Simulation summary

We ran r2SCAN+rVV10 on K3Cr2HfSe6 in C2/m, #12 and found that its magnetisation is 0.28 T and its spin polarisation at Fermi level is 100 %.
We ran DFT (r2SCAN) on Ag2(BF4)F2 in Pmc2_1, #26 and found that its magnetisation is 0.088 T and its spin polarisation at Fermi level is -100 %.
We ran DFT (r2SCAN) on CuNiSnS4 in Imma, #74 and found that its magnetisation is 0.091 T and its spin polarisation at Fermi level is 100 %.
When MnPd4PtP in P4/mmm is calculated with DFT (r2SCAN), the magnetisation is 0.51 T and the spin polarisation at Fermi level is 40 %.
We ran DFT (r2SCAN) on NiPd14Cu in Amm2 and found that its magnetisation is 0.30 T and its spin polarisation at Fermi level is -67 %.
When La4Ag3Zn in Pmm2, #25 is calculated with DFT (r2SCAN), the magnetisation is 0.055 T and the spin polarisation at Fermi level is 22 %.
When Cs2Ce2TiS6 in C2/m, #12 is calculated with r2SCAN+rVV10, the magnetisation is 0.070 T and the spin polarisation at Fermi level is 100 %.
When Mn2CrGe in F-43m is calculated with DFT (r2SCAN), the magnetisation is 0.74 T and the spin polarisation at Fermi level is -3 %.
When HfZrCoIr in F-43m, #216 is calculated with DFT (r2SCAN), the magnetisation is 0.30 T and the spin polarisation at Fermi level is 57 %.
We ran DFT (r2SCAN) on Fe4NiRh in C2/m, #12 and found that its magnetisation is 2.15 T and its spin polarisation at Fermi level is -68 %.
When AmI5 in Cm, #8 is calculated with r2SCAN+rVV10, the magnetisation is 0.27 T and the spin polarisation at Fermi level is 72 %.
We ran DFT (r2SCAN) on Bi3IrO7 in Cmcm, #63 and found that its magnetisation is 0.058 T and its spin polarisation at Fermi level is -14 %.
We ran DFT (r2SCAN) on K2SrZn3F12 in R-3m and found that its magnetisation is 0.089 T and its spin polarisation at Fermi level is -100 %.
We ran DFT (r2SCAN) on WNi2RhPt2 in Pmc2_1, #26 and found that its magnetisation is 0.064 T and its spin polarisation at Fermi level is -26 %.
When EuBe13 in Fm-3c, #226 is calculated with DFT (r2SCAN), the magnetisation is 0.60 T and the spin polarisation at Fermi level is 57 %.
We ran r2SCAN+rVV10 on Rb3PaPu3Se8 in R-3m, #166 and found that its magnetisation is 0.37 T.
We ran r2SCAN+U on LaCu3O4 in Pm-3n, #223 and found that its magnetisation is 0.24 T and its spin polarisation at Fermi level is -100 %.
We ran DFT (r2SCAN) on Co4Pt5 in I4/mmm and found that its magnetisation is 0.96 T and its spin polarisation at Fermi level is -47 %.
We ran DFT (r2SCAN) on BaMoFeP2 in I-4m2, #119 and found that its magnetisation is 0.29 T and its spin polarisation at Fermi level is -40 %.
We ran DFT (r2SCAN) on Ni2RhPd in I4/mmm, #139 and found that its magnetisation is 0.71 T and its spin polarisation at Fermi level is -64 %.
We ran r2SCAN+U on Ra4Nb3VO12 in Im-3m, #229 and found that its magnetisation is 0.082 T and its spin polarisation at Fermi level is -100 %.
We ran r2SCAN+U on EuCuP2O7 in P-1, #2 and found that its magnetisation is 0.55 T and its spin polarisation at Fermi level is 100 %.
When ZrVCu in Amm2, #38 is calculated with DFT (r2SCAN), the magnetisation is 0.079 T and the spin polarisation at Fermi level is -1 %.
We ran r2SCAN+U on Cu2NiMn3O8 in R-3m, #166 and found that its magnetisation is 0.57 T and its spin polarisation at Fermi level is 100 %. Experimentally, CuNi0.5Mn1.5O4 (alloy, spinel) has a saturation moment per atom of 0.45 μB (4.2 K).